Computed values

Formula & System & Functional & Remark & Isotropic ¹⁷⁷Hf hyperfine coupling a [MHz] & Axial ¹⁷⁷Hf hyperfine coupling b (A∥ = a + 2b) [MHz] \\
\hline
ferroelectric orthorhombic HfO$_2$ & substitutional titanium impurity at the hafnium site neighboring a substitutional magnesium impurity at the hafnium site, charge -1, spin 1/2, about C1 symmetry, nucleus: Hf with 7 O at 2.03 to 2.27 Å, 2.24 Å from the atom with the most spin & PBEsol on HSE06 geometries & this charge is never the stable one; the electron may be partly the host's own; the isotropic part lacks core polarization & -13.3 & -0.42 \\